Simulation summary

With HSE06 ΔSCF on r2SCAN+rVV10 geometries, we obtain for an N atom (in C6H18HfN3; bonded to 2 H and Hf; accepting an H bond from N) of the adsorbed product of the step N-Hf(NEtMe)3* + NH3 → N-Hf(NH2)(NEtMe)2* + HNEtMe (earlier: Hf(NEtMe)4 binds at N-H and loses NEtMe as HNEtMe) on β-Si3N4(0001) with 6.0 NH2 and 6.0 NH per nm² (coverage 0.67 per nm²) (remark: its lab check passed, but had no case like this; the product may have lower forms) a core-level N 1s binding energy (from the vacuum level of the adsorbate-free surface, calibrated to one measured line) of 401.24 eV and a core-level N 1s binding-energy shift (relative to the substrate's own line) of 0.80 eV.